Compound  System  Theory  Average W–O(phosphoryl) bond length [angstrom]  W–oxo bond length (avg.) [angstrom]  Mean W–OH bond distance [angstrom]  Average W–O_w bond distance [angstrom]  Number of hydrogen bonds donated to outer-sphere water molecules  Number of hydrogen bonds accepted from outer-sphere water molecules
[WO2(HPO4)(H2PO4)(OH)(H2O)]²⁻ in aqueous solution  octahedral, singlet, ligand bound by 2 phosphoryl O, protonated at phosphoryl O ×3; ligand, in any protonation state: phosphate  B3LYP-D4/C-PCM with 12 explicit outer waters  2.046  1.751  1.934  2.305  4  11